1. Mo5 W1 (space group C2/m, monoclinic): WC electronic density of states near the Fermi level (within about 0.2 eV) 0.596 states/eV per atom
2. Hf2 N4 Ti1 V1 (space group Pmm2, orthorhombic): SevenNet-0 (machine-learned potential) shear modulus (VRH average) 79.04 GPa, Hill-averaged Young's modulus 216.1 GPa, Poisson's ratio from the Hill-averaged bulk and shear moduli 0.367, longitudinal sound velocity v_l (polycrystalline) 6.113 km s⁻¹, speed of sound (shear waves, polycrystal) 2.800 km s⁻¹, Debye temperature from elastic constants 428.5 K
3. Al1 Cu1 Ga1 Ta1 (space group Pmmm, orthorhombic): N12 compression modulus 157 GPa
4. Hg4STe3 (space group C2/m): HSE03 volume 26.6 Å3/atom
5. ZrTi2Pt3GeSi2 (space group Cm): optB88-vdW (remark: doubtful: it includes the strain energy of another functional's geometry) formation energy -0.91 eV atom⁻¹
6. Co4 Hf1 Nb1 Si4 (space group Cmmm, orthorhombic): PBEsol lowest optical-branch frequency at the BZ center (negative for an imaginary mode) 115.4 1/cm, electron-phonon coupling strength λ 0.209, mean free path of electrons at 300 K 9.557 nm
7. Mn1 Ta2 (space group I4/mmm, tetragonal): PBEsol+DMFT largest persistent d-electron local moment in the paramagnet 0.019 μ_B, largest unscreened (instantaneous) d-shell local moment 1.789 μ_B, quasiparticle mass enhancement 1/Z 1.129
8. Al1 Hf2 Zr1 (space group P4/mmm, tetragonal): WC electronic density of states near the Fermi level (within about 0.2 eV) 0.763 states/eV per atom, average band velocity magnitude at E_F 2.858 10⁵ m/s
9. BaZnTe2O7 (space group Ama2), at 2.5 GPa: r²SCAN+D3(BJ)-ATM average high-frequency dielectric constant 4.029, static refractive index n(0) averaged over directions 2.007
10. L12 NbRu3 (space group Pm-3m), -0.8% biaxial strain in the (111) plane: PET-OMat-S (machine-learned potential) E_strained − E_unstrained 3.057 meV per atom, avg. in-plane stress (+ = tension) -4.223 GPa
11. As1 B2 N1 (space group I-42d, tetragonal): r2SCAN (remark: without LO-TO splitting) highest optical phonon frequency at Γ 880 1/cm
12. ordered Mg0.5Zn0.5O (space group P4/mmm, tetragonal), pressurized to 10 GPa: PBEsol+D3 computed band gap 1.91 eV; vs experimental value: Mg0.5Zn0.5O (alloy): band gap = 4.5 eV (film)
13. Ag2 Au1 Mg3 Pd6 (space group C2/m, monoclinic), +0.8% isotropic strain within the (001) plane: r2SCAN computed band gap 0.00 eV
14. Ba5In (space group P4/mmm): PBEsol formation energy -0.14 eV atom⁻¹
15. As2 Ga7 P3 Sb2 (space group R3m, rhombohedral): HSE06 computed minimum direct energy gap 0.259 eV
16. GaAl3AsSb3 (space group P3m1), +2.4% uniaxial strain along [0001]: r2SCAN (remark: without LO-TO splitting) highest optical phonon frequency at Γ 341 1/cm
17. Al2 Ta1 Ti1 (space group P2/m, monoclinic): EAM (force field) (remark: without LO-TO splitting) highest optical phonon frequency at Γ 282 1/cm
18. P (space group R-3m, rhombohedral), pressurized to 6 GPa: PET-OMat-S+D3(BJ) (machine-learned potential) lowest optical-branch frequency at the BZ center (negative for an imaginary mode) 100.0 1/cm
19. Ag2 Cd1 Pt1 (space group P4mm, tetragonal): r2SCAN volume 17.2 Å3/atom
20. Ta2 Ti1 W1 (space group F-43m, cubic): r2SCAN compression modulus 202 GPa
21. ordered In0.5Ga0.5S0.75Se0.25 (space group P3m1, trigonal): rVV10 effective mass of electrons 0.11 mₑ
22. Mn1 O3 Si1 (space group R-3, rhombohedral), +1.6% (0001) biaxial strain, out-of-plane dimension fixed: HISS computed band gap 6.37 eV
23. Ba4H4At3I (space group I4mm): HSE06 computed band gap 3.59 eV
24. Cu1 In5 Y1 (space group P4/mmm, tetragonal): optB88-vdW computed band gap 0.00 eV